- Hf2ZrTi3Nb3Ga3 (Cmm2): LAK (remark: doubtful: it includes the strain energy of another functional's geometry) mixing enthalpy with respect to P4mm HfTiNbGa and P4mm ZrTiNbGa 0.534 meV per atom